Simulation summary

We ran DD-PBE0 on HSE06 geometries on an Y dopant on a Zr site next to a Ge dopant on a Zr site in monoclinic zirconium(IV) oxide (charge 0, spin 1/2, about C1 symmetry, nucleus: Ge with 6 O at 1.86 to 2.02 Å, part of the defect, 2.87 Å from the atom with the most spin) (remark: a lower, rearranged state exists) and found that its ⁷³Ge NQCC (eQV_zz/h) is -4.34 MHz and its ∫(ρ↑ − ρ↓) dV over the atom's Voronoi cell is -0.005 electrons.

We ran PBEsol on HSE06 geometries on a Ge vacancy next to a F dopant on an O site in alpha-quartz germanium(IV) oxide (P3121) (charge 0, spin 1/2, about C1 symmetry, nucleus: Ge with 4 O at 1.73 to 1.74 Å, 4.39 Å from the atom with the most spin) and found that its ⁷³Ge NQCC (eQV_zz/h) is 6.21 MHz and its ∫(ρ↑ − ρ↓) dV over the atom's Voronoi cell is 0.000 electrons.